Computed values

At the PET-OMat-S (machine-learned potential) level, triclinic Sc3Lu5C6 [P1, No. 1] shows an enthalpy of formation of -0.44 eV atom⁻¹.
Experimentally, Mn3P (I-4) has a = 9.16, c = 4.59 Å (Cr3P type) and a density of 6.7 g/cm³. According to PBEsol, Mn3P [I-4] has an a of 8.779 angstrom, a unit cell dimension c of 4.367 angstrom, a mass density of 7.728 g/cm^3, an average distance from each atom to its closest neighbor of 2.234 angstrom and a shortest interatomic contact of 2.216 angstrom.
According to LDA, trigonal NiCo2Ti2Si4(11-20) [P-3m1, No. 164] (3.8 Å slab) has a density of states within about 0.2 eV of the Fermi energy of 0.690 states/eV per atom.
At the PET-OMat-S (machine-learned potential) level, hexagonal Al3CoLa3Si2(10-10) [P-62m, No. 189] (18.4 Å slab) shows a surface energy σ of 0.90 J/m².
At the PBEsol+DMFT level, a neutral Co vacancy in monoclinic Co2MnScC [P2/m, No. 10] (supercell size: 30 atoms) shows a max. long-lived d moment (PM state) of 1.435 μ_B and a highest instantaneous on-site magnetic moment of the d electrons of 2.284 μ_B.
According to r²SCAN, Sn substituting for Al in ZnGa8Al2 [Cmmm] (1 in 6) has a density of states within about 0.4 eV of the Fermi energy of 0.353 states/eV per atom.
According to PBEsol+DMFT, tetragonal NiPdCo3Fe5(110) [P4mm, No. 99] (3.8 Å slab) has a max. long-lived d moment (PM state) of 2.736 μ_B and a highest instantaneous on-site magnetic moment of the d electrons of 2.882 μ_B.
According to PBEsol+DMFT, tetragonal In6Co [P4/mmm, No. 123] has a max. long-lived d moment (PM state) of 0.312 μ_B, a highest instantaneous on-site magnetic moment of the d electrons of 1.434 μ_B and an effective mass enhancement of 1.290.
At the MS-PBEl level, orthorhombic Sn2InAu4(010) [Pbam, No. 55] (15.6 Å slab) shows a density of states within about 0.2 eV of the Fermi energy of 0.333 states/eV per atom.
According to TM, an atomically thin sheet of monoclinic SbS2 [C2/m, No. 12] (number of layers: 4) has a VBM depth below vacuum of 4.79 eV.
According to r²SCAN, tetragonal AlWNbTi(110) [P4mm, No. 99] (9.2 Å slab) has a vacuum work function of 4.68 eV.
According to r²SCAN, orthorhombic Al5Rh6Mn(010) [Cmmm, No. 65] (18.9 Å slab) has a vacuum work function of 4.86 eV.
At the r²SCAN level, a neutral La vacancy in CaLaIr [Pnma] (24-atom cell, from the pure elements) shows an E_f of 2.57 eV.
According to PBEsol, monoclinic BaGe3Se4 [Pm, No. 6] has a calculated largest energy gap near the Fermi level of 0.556 eV and a calculated ε(lowest unoccupied) − ε(highest occupied) of 0.556 eV.
At the r²SCAN+rVV10 level, the (100) surface of TlFeS2 [C2/m] (5.0 Å film) shows a vacuum work function of 4.33 eV.
At the r²SCAN level, orthorhombic Ga2IrZr [Cmcm, No. 63] shows an a of 4.232 angstrom, a length of lattice vector b of 9.736 angstrom and a unit cell dimension c of 6.450 angstrom.
At the vdW-DF2 level, Zn substituting for Ga (site 1 of 2) in orthorhombic Ga4Cu3InO8 [Pmm2, No. 25] (substituted fraction x = 1/8) shows a calculated ε(lowest unoccupied) − ε(highest occupied) of 0.000 eV.
At the r²SCAN level, hexagonal In3Mg4(0001) [P6_3/m, No. 176] (7.9 Å slab) (remark: doubtful) shows a density of states within about 0.2 eV of the Fermi energy of 0.348 states/eV per atom.
At the PBEsol level, orthorhombic NiPd2 [Immm, No. 71] shows a calculated band gap of 0.00 eV.
According to PBEsol, Ge substituting for As in Pd2AsTe [P21/c] (1 in 8) has a substitutional energy of -0.31 eV.
At the r²SCAN level, Li substituting for Nb in fergusonite YNbO4 [C2/c] (1 in 8) shows an a of 7.063 angstrom, a length of lattice vector b of 11.06 angstrom, a unit cell dimension c of 5.054 angstrom, an average distance from the impurity site to the 4 nearest atoms of 2.041 angstrom and a ΔV/V (per-atom volumes) of 0.817 %.
According to SevenNet-l3i5 (machine-learned potential), Nb2Ti3C5 [C2/m] has a bulk elastic modulus of 270 GPa.
According to PBEsol, orthorhombic ZnBeS2(010) [Pmc2_1, No. 26] (18.8 Å slab) has a VBM depth below vacuum of 6.00 eV.
According to PET-OMat-S (machine-learned potential), tetragonal Ni3Pt5Fe2 [P4/mmm, No. 123] has a single-crystal elastic constant C44 of 104.5 GPa, a Voigt-Reuss-Hill Poisson ratio ν_VRH of 0.273, a vL (polycrystal) of 4.181 km/s, a S-wave velocity of the polycrystalline material of 2.337 km/s and an elastic-constant Debye temperature TD of 324.6 K.
At the r²SCAN+D3(BJ)-ATM level, InTeS2 [R-3m] shows a density of states within about 0.2 eV of the Fermi energy of 0.332 states/eV per atom and an average Fermi velocity of 5.537 10⁵ m/s.
According to r²SCAN, Cd substituting for Zn in chalcopyrite zinc silicon diarsenide [I-42d, No. 122] (substituted fraction x = 1/8) has a substitutional energy of 0.49 eV.
At the HSE03+SOC level, trigonal Al3GaN3As(11-20) [P3m1, No. 156] (6.5 Å slab) shows a calculated smallest direct gap of 1.401 eV.
According to PBEsol, a neutral Co vacancy in Cr2CoB2 [P4/mbm] (40-atom cell, from the pure elements) has an E_f of 2.30 eV.
At the PBEsol level, orthorhombic Sr2ZnPBi(100) [Cmc2_1, No. 36] (8.8 Å slab) shows a calculated band gap of 0.53 eV.
According to SevenNet-l3i5 (machine-learned potential), cubic SnSrF6(001) [Fm-3m, No. 225] (17.5 Å slab) has a surface energy σ of 0.31 J/m².
At the HSE06 level, the neutral Ti self-interstitial in hexagonal MoTi2C2Si [P-6m2, No. 187] (supercell size: 48 atoms) shows a density of states within about 0.4 eV of the Fermi energy of 0.307 states/eV per atom.
According to r²SCAN, Mo substituting for Zr in rock-salt zirconium(IV) carbide (substituted fraction x = 1/16) has a density of states within about 0.4 eV of the Fermi energy of 0.212 states/eV per atom.